Computed values

Q: What does LDA give for neutral Nb_Hf in Hf1 N2 Nb1 (Pmma, #51) (32-atom host supercell)?
A: The electronic density of states near the Fermi level (within about 0.4 eV) is 0.382 states/eV per atom.

Task: estimate the PBE result for Hf substituting for Zr (site 2 of 3) in Zr3WMo2N6 (R3) (16.7% Hf).
Answer: electronic density of states near the Fermi level (within about 0.4 eV) 0.257 states/eV per atom

Task: estimate the PBE result for neutral H_i in Pd (27-atom host supercell) (remark: doubtful).
Answer: electronic density of states near the Fermi level (within about 0.4 eV) 1.544 states/eV per atom

Q: What does LDA give for Co2 Ni1 Si6 (P-3m1, #164)?
A: The electronic density of states near the Fermi level (within about 0.4 eV) is 0.235 states/eV per atom.